First-principles data

tetragonal ScCuIn2 (I4/mmm, No. 139)
functional: r2SCAN
D_calc: 7.24 g/cm³
decomposition energy (negative if stable): 11 meV atom⁻¹
cohesive energy E_c: 3.56 eV atom⁻¹
DOS(E_F): 0.29 per eV per atom

rhombohedral Zr2TaC2 (R-3m, No. 166)
functional: r2SCAN
D_calc: 8.83 g/cm³
decomposition energy (negative if stable): 88 meV atom⁻¹
cohesive energy E_c: 7.69 eV atom⁻¹
DOS(E_F): 0.28 per eV per atom

tetragonal Pt8In2P (P4/mmm, No. 123)
functional: r2SCAN
D_calc: 17.28 g/cm³
decomposition energy (negative if stable): 0 meV atom⁻¹
cohesive energy E_c: 5.36 eV atom⁻¹
DOS(E_F): 0.45 per eV per atom

tetragonal Pr5GeSi2 (I4/mcm, No. 140)
functional: r2SCAN
D_calc: 6.29 g/cm³
decomposition energy (negative if stable): 1 meV atom⁻¹
DOS(E_F): 0.62 per eV per atom

stibnite antimony sulfide
functional: r²SCAN+rVV10
D_calc: 4.56 g/cm³
decomposition energy (negative if stable): -69 meV atom⁻¹
cohesive energy E_c: 3.26 eV atom⁻¹
measured: density 4.6 g/cm³ (orthorhombic), cohesive energy 3.12 eV per atom (heats of formation)

monoclinic OsPt3Si4 (Pm, No. 6)
functional: r2SCAN
D_calc: 12.45 g/cm³
decomposition energy (negative if stable): -8 meV atom⁻¹
cohesive energy E_c: 6.13 eV atom⁻¹
DOS(E_F): 0.17 per eV per atom

orthorhombic CaCuAl4 (Cmcm, No. 63)
functional: r²SCAN+rVV10
D_calc: 3.30 g/cm³
decomposition energy (negative if stable): 22 meV atom⁻¹
cohesive energy E_c: 3.83 eV atom⁻¹
DOS(E_F): 0.24 per eV per atom

tetragonal Li2ZnGeSe4 (I-4, No. 82)
functional: r2SCAN
D_calc: 4.16 g/cm³
cohesive energy E_c: 3.24 eV atom⁻¹
measured: Li2ZnGeSe4 (monoclinic, Pc): density 4.193 g/cm³ (calculated from X-ray cell)

SrCa2O3 (P-3m1)
functional: r2SCAN
D_calc: 4.02 g/cm³
decomposition energy (negative if stable): 25 meV atom⁻¹
cohesive energy E_c: 5.53 eV atom⁻¹

hexagonal YAuGe (P63mc, No. 186)
functional: r2SCAN
D_calc: 9.48 g/cm³
decomposition energy (negative if stable): -98 meV atom⁻¹
cohesive energy E_c: 4.73 eV atom⁻¹
DOS(E_F): 0.13 per eV per atom

orthorhombic Ca2Si (Pnma)
functional: r²SCAN+rVV10
D_calc: 2.20 g/cm³
decomposition energy (negative if stable): -44 meV atom⁻¹
cohesive energy E_c: 3.64 eV atom⁻¹
measured: density 2.17 g/cm³ (PbCl2 type)

tetragonal ScAl2Ge (I4/mmm, No. 139)
functional: r2SCAN
D_calc: 4.11 g/cm³
decomposition energy (negative if stable): 44 meV atom⁻¹
cohesive energy E_c: 4.21 eV atom⁻¹
DOS(E_F): 0.26 per eV per atom

tetragonal PuIn (P4/mmm, No. 123)
functional: r2SCAN
D_calc: 11.48 g/cm³
decomposition energy (negative if stable): 5 meV atom⁻¹
cohesive energy E_c: 3.25 eV atom⁻¹
DOS(E_F): 1.23 per eV per atom

famatinite (Cu3SbS4)
functional: r²SCAN+rVV10
D_calc: 4.78 g/cm³
cohesive energy E_c: 3.75 eV atom⁻¹
DOS(E_F): 0.125 per eV per atom
measured: density 4.687 g/cm³ (famatinite, 299 K, X-ray density)

orthorhombic K3InSb2 (Ibam, No. 72)
functional: r2SCAN
D_calc: 3.28 g/cm³
decomposition energy (negative if stable): -11 meV atom⁻¹
cohesive energy E_c: 2.26 eV atom⁻¹

K2BeO2 (P21/c)
functional: r2SCAN
D_calc: 2.50 g/cm³
decomposition energy (negative if stable): -1 meV atom⁻¹
cohesive energy E_c: 4.24 eV atom⁻¹

Nb6RhAu (Pm-3)
functional: r2SCAN
D_calc: 10.23 g/cm³
decomposition energy (negative if stable): 2 meV atom⁻¹
cohesive energy E_c: 6.15 eV atom⁻¹
DOS(E_F): 0.87 per eV per atom

cubic TiTc2Sb (Fm-3m, No. 225)
functional: r²SCAN+rVV10
D_calc: 9.79 g/cm³
decomposition energy (negative if stable): -70 meV atom⁻¹
cohesive energy E_c: 5.68 eV atom⁻¹
DOS(E_F): 0.50 per eV per atom

monoclinic Zr4Cu2In5 (P2/m, No. 10)
functional: r2SCAN
D_calc: 7.87 g/cm³
decomposition energy (negative if stable): 35 meV atom⁻¹
cohesive energy E_c: 4.21 eV atom⁻¹
DOS(E_F): 0.68 per eV per atom

columbite calcium metaniobate
functional: PBEsol
D_calc: 4.78 g/cm³
decomposition energy (negative if stable): -20 meV atom⁻¹
measured: density 4.72 g/cm³

grossite (calcium dialuminate)
functional: r2SCAN
D_calc: 2.90 g/cm³
decomposition energy (negative if stable): 3 meV atom⁻¹
cohesive energy E_c: 6.34 eV atom⁻¹
measured: density 2.9 g/cm³

rhombohedral Bi6NpO12 (R-3, No. 148)
functional: r2SCAN
D_calc: 9.04 g/cm³
decomposition energy (negative if stable): -12 meV atom⁻¹
cohesive energy E_c: 4.44 eV atom⁻¹

AcP (Fm-3m)
functional: r2SCAN
D_calc: 6.81 g/cm³
cohesive energy E_c: 5.21 eV atom⁻¹

trigonal SrFeSbO6 (P312, No. 149)
functional: r2SCAN
D_calc: 4.95 g/cm³
decomposition energy (negative if stable): 40 meV atom⁻¹
cohesive energy E_c: 4.79 eV atom⁻¹